At the r2SCAN+rVV10 level, the band of the Si-O stretch of OH bonded to Si (mixed with the bend of OH bonded to Si; motion of the slab's own bonds; 7 modes per cell) at the reacting site before the step O-SiMe3* + WF6 → O-WF5* + SiMe3F (earlier: SiMe3(NMe2) binds at O-H and loses NMe2 as HNMe2) on α-cristobalite SiO2(101) with 4.9 single silanols per nm² (1.6 nm² cell) (remark: not checked against measurements) shows an infrared intensity per cell for polarization perpendicular to the surface of 580 km/mol.